formula & space group & case & theory & remark & result \\
\hline
Cu2P7 & C2/m & Si_P, on the 8j site with fractional coordinates 0.02, 0.25, 0.58 & r²SCAN with HSE06 band edges & - & acceptor level (-/0) above E_v 0.04 eV; acceptor level (-/0) below E_c 1.24 eV \\
HfSnO4 & Cmmm & interstitial Hf & r²SCAN with HSE06 band edges & further charges may be stable & transition level (2+/4+) above E_v 2.65 eV; transition level (2+/4+) below E_c 1.47 eV \\
PtS2 & R-3m & As on S's site & r²SCAN+rVV10 with HSE06 band edges & - & acceptor level (-/0) above E_v 0.86 eV; acceptor level (-/0) below E_c 0.90 eV \\
ZnSeO3 & Pnma & Li on Zn's site & r²SCAN with HSE06 band edges & further charges may be stable & acceptor level (-/0) above E_v 0.81 eV; acceptor level (-/0) below E_c 4.37 eV \\
Sb8Se3S9 & P-1 & Se on Sb's site, site 2i at 0.36 0.17 0.47 & HSE06 & - & transition level (-/+) above E_v 0.58 eV; transition level (-/+) below E_c 1.10 eV \\
BiSnSbO6 & P-31c & N_O & r²SCAN with HSE06 band edges & - & transition level (0/3+) above E_v 0.08 eV; transition level (0/3+) below E_c 3.36 eV; acceptor level (-/0) above E_v 1.20 eV; acceptor level (-/0) below E_c 2.24 eV \\
Ca2ZnO3 & Cmc21 & Li on Zn's site & DD-RSH-CAM & further charges may be stable & transition level (-/+) above E_v 2.30 eV; transition level (-/+) below E_c 3.50 eV \\
chalcopyrite GaAlAs2 & - & V_Ga & r²SCAN with HSE06 band edges & - & double acceptor level (2-/-) above E_v 0.79 eV; double acceptor level (2-/-) below E_c 1.29 eV; triple acceptor level (3-/2-) above E_v 1.22 eV; triple acceptor level (3-/2-) below E_c 0.85 eV \\
TeSe5 & C2 & As on Se's site, site 2b at 0 0.95 0.5 & HSE06 & - & transition level (-/+) above E_v 0.51 eV; transition level (-/+) below E_c 0.86 eV \\
SrAl2O4 & P63 & F on O's site, site 6c at 0.09 0.37 0.51 & r²SCAN with HSE06 band edges & - & transition level (-/+) above E_v 4.96 eV; transition level (-/+) below E_c 0.87 eV \\
Zr2ON2 & P1 & F_O, 1a site at (0.02, 0.75, 0.03) & r²SCAN with HSE06 band edges & - & donor level (0/+) above E_v 2.64 eV; donor level (0/+) below E_c 0.01 eV \\
InGaZnO4 & P2/m & Sn_Ga–Li_Zn, ordered mixed crystal & HSE06 & - & double donor level (+/2+) above E_v 0.02 eV; double donor level (+/2+) below E_c 2.97 eV; donor level (0/+) above E_v 0.19 eV; donor level (0/+) below E_c 2.79 eV \\